First-principles data

Formula & Symmetry & Theory & Energy above the convex hull [meV atom⁻¹] & Cohesive energy [eV per atom] & Mass per unit volume [g/cc] & Formation energy with SOC [eV per atom] \\
\hline
monoclinic Yb(HF)(BF$_{4}$)$_{2}$F & P2$_{1}$/m & r2SCAN & 0.0 & 4.99 & 4.22 & -3.171 \\